chromium sulfide chloride [Pmmn], 2D form, number of layers: 1 | r²SCAN+rVV10 | maximum local spin moment: 2.886 μ_B